DFT results

r2SCAN predicts that Ba2Ge (space group I4/mcm, tetragonal) has an E_form of -0.45 eV per atom. r2SCAN+rVV10 gives CsHgIBr2 (space group Pmm2) a magnetization M of 0.00 μ_B/atom.